{"formula": "CoPdNi", "sg": "P3m1", "case": "Ag substituting for Ni, 25% Ag", "xc": "LDA", "density of states within about 0.4 eV of the Fermi level [states/eV per atom]": 1.181, "spin polarisation near the Fermi level [%]": -67.20, "net spin moment of the cell [μB]": 10.19, "largest spin moment on one atom [μB]": 1.862}
{"formula": "CrB-type CaSi", "xc": "PBE", "density of states within about 0.4 eV of the Fermi level [states/eV per atom]": 0.415}
{"formula": "titanium tungsten silicide TiWSi₄", "sg": "F222", "case": "neutral tungsten monovacancy (V(W)), simulation box of 36 atoms", "xc": "PBEsol", "density of states within about 0.4 eV of the Fermi level [states/eV per atom]": 0.344}
{"formula": "intermetallic TiNbAl₆", "sg": "C2/m", "case": "neutral aluminum monovacancy (V(Al)) (next to 8 Al, 3 Nb and 1 Ti), simulation box of 24 atoms", "xc": "r2SCAN+rVV10", "density of states within about 0.4 eV of the Fermi level [states/eV per atom]": 0.466}
{"formula": "C₂SiW", "sg": "P6₃mc", "case": "chromium substitutional on tungsten (Cr(W)), 1-in-8 replacement", "xc": "LDA", "density of states within about 0.4 eV of the Fermi level [states/eV per atom]": 0.432, "spin polarisation near the Fermi level [%]": 5.63, "net spin moment of the cell [μB]": 1.082, "largest spin moment on one atom [μB]": 1.030}
{"formula": "Cu3Sn", "sg": "P63/mmc", "case": "Au substituting for Cu, 1 in 18", "xc": "LDA", "density of states within about 0.4 eV of the Fermi level [states/eV per atom]": 0.253}
{"formula": "hafnium titanium nitride Hf₂TiN₃", "sg": "P3̄m1", "case": "neutral nitrogen monovacancy (V(N)) (site 1 of 4), simulation box of 48 atoms", "xc": "LAK", "density of states within about 0.4 eV of the Fermi level [states/eV per atom]": 0.335}
{"formula": "C₂SiTa", "sg": "P3m1", "xc": "PBEsol", "density of states within about 0.4 eV of the Fermi level [states/eV per atom]": 0.400}
{"formula": "iron nitride Fe₃N", "sg": "P6₃22", "case": "neutral carbon at an interstitial site (Cᵢ), simulation box of 24 atoms", "xc": "PBE", "density of states within about 0.4 eV of the Fermi level [states/eV per atom]": 0.911, "spin polarisation near the Fermi level [%]": -46.69, "net spin moment of the cell [μB]": 33.06, "largest spin moment on one atom [μB]": 2.149}
{"formula": "tungsten molybdenum silicide WMoSi₄", "sg": "Cmmm", "case": "neutral silicon-on-molybdenum antisite (Si(Mo)), simulation box of 48 atoms", "xc": "PBE", "density of states within about 0.4 eV of the Fermi level [states/eV per atom]": 0.248}
{"formula": "intermetallic AuSn", "sg": "Cmcm", "case": "with -1.5% equibiaxial strain applied parallel to (112̄0)", "xc": "PBEsol", "density of states within about 0.4 eV of the Fermi level [states/eV per atom]": 0.358}
{"formula": "nickeline (AsNi)", "case": "(112̄0) face, film thickness 3.6 Å", "xc": "PBE", "density of states within about 0.4 eV of the Fermi level [states/eV per atom]": 0.548}
{"formula": "1T-PtTe₂", "case": "phosphorus substitutional on tellurium (P(Te)), 1-in-18 replacement", "xc": "PBEsol", "density of states within about 0.4 eV of the Fermi level [states/eV per atom]": 0.377}
{"formula": "CHfN₃Zr₃", "sg": "I4mm", "case": "oxygen substitutional on nitrogen (O(N)) (next to 1 Hf and 5 Zr), doped with 8.33% oxygen", "xc": "RPBE", "density of states within about 0.4 eV of the Fermi level [states/eV per atom]": 0.261}
{"formula": "Heusler TiRu2Al", "sg": "Fm-3m", "xc": "rev-vdW-DF2", "remark": "doubtful", "density of states within about 0.4 eV of the Fermi level [states/eV per atom]": 0.720}
{"formula": "MoNbS₂Se₂", "sg": "P6̄m2", "xc": "r2SCAN+D3(BJ)-ATM", "density of states within about 0.4 eV of the Fermi level [states/eV per atom]": 0.359}
{"formula": "TiMo2ReS8", "sg": "Pmm2", "xc": "r2SCAN+SOC", "density of states within about 0.4 eV of the Fermi level [states/eV per atom]": 0.397}
{"formula": "niobium molybdenum nitride NbMoN₂", "sg": "P3m1", "case": "selenium substitutional on nitrogen (Se(N)) (site 2 of 4), doped with 25% selenium", "xc": "PBEsol", "density of states within about 0.4 eV of the Fermi level [states/eV per atom]": 0.507}
{"formula": "breithauptite (NiSb)", "case": "tin substitutional on antimony (Sn(Sb)), 1-in-16 replacement", "xc": "PBEsol", "density of states within about 0.4 eV of the Fermi level [states/eV per atom]": 0.513}
{"formula": "copper gallium sulfide CuGaS₂", "sg": "Pmn2₁", "case": "neutral sulfur monovacancy (V(S)) (next to 1 Cu and 3 Ga), simulation box of 32 atoms", "xc": "PBE", "density of states within about 0.4 eV of the Fermi level [states/eV per atom]": 0.238}
{"formula": "AuHO₂", "sg": "Pmn2₁", "xc": "PBE", "density of states within about 0.4 eV of the Fermi level [states/eV per atom]": 0.398}
{"formula": "intermetallic Ru₂IrAg", "sg": "Pmmm", "xc": "PBEsol", "density of states within about 0.4 eV of the Fermi level [states/eV per atom]": 1.205}
{"formula": "C₃Ge₃Si₂", "sg": "P3m1", "case": "neutral germanium monovacancy (V(Ge)) (site 2 of 3), simulation box of 32 atoms", "xc": "GFN1-xTB (tight binding)", "density of states within about 0.4 eV of the Fermi level [states/eV per atom]": 0.175}
{"formula": "tungsten boride WB₄", "sg": "Immm", "case": "neutral boron monovacancy (V(B)), (001)-oriented, in-plane biaxial strain of +1.5%, supercell size 40 atoms", "xc": "r2SCAN+SOC", "density of states within about 0.4 eV of the Fermi level [states/eV per atom]": 0.173}
{"formula": "CGe₃Si₂Sn₂", "sg": "Pm", "case": "antimony substitutional on tin (Sb(Sn)) (next to 2 C), doped with 25% antimony", "xc": "LAK", "density of states within about 0.4 eV of the Fermi level [states/eV per atom]": 0.099}
{"formula": "GePt₂Si", "sg": "Pmc2₁", "xc": "r2SCAN+SOC", "density of states within about 0.4 eV of the Fermi level [states/eV per atom]": 0.241}
{"formula": "ScRh3B", "sg": "Pm-3m", "case": "C substituting for B, 12.5% C", "xc": "r2SCAN", "density of states within about 0.4 eV of the Fermi level [states/eV per atom]": 0.495}
{"formula": "NaAu", "sg": "Pm-3m", "xc": "PBE", "density of states within about 0.4 eV of the Fermi level [states/eV per atom]": 0.186, "energy of mixing from Au and Na in the Im-3m structure [meV/atom]": -269.7}
{"formula": "yttrium boride YB₆", "sg": "Pm3̄m", "case": "neutral yttrium monovacancy (V(Y)), simulation box of 28 atoms", "xc": "PBEsol", "density of states within about 0.4 eV of the Fermi level [states/eV per atom]": 0.062}
{"formula": "intermetallic W₃Mo", "sg": "R3̄m", "case": "chromium substitutional on molybdenum (Cr(Mo)), +1% biaxial strain in the (0001) plane (cubic {111}), 12.5% Cr substitution", "xc": "PBE", "remark": "doubtful", "density of states within about 0.4 eV of the Fermi level [states/eV per atom]": 0.549}
{"formula": "Au2In3Sn", "sg": "R3m", "case": "neutral In vacancy (site 3 of 3), 24-atom cell", "xc": "RPBE", "remark": "doubtful", "density of states within about 0.4 eV of the Fermi level [states/eV per atom]": 0.347}
{"formula": "ScTa3Re2", "sg": "Imm2", "xc": "r2SCAN", "density of states within about 0.4 eV of the Fermi level [states/eV per atom]": 0.408}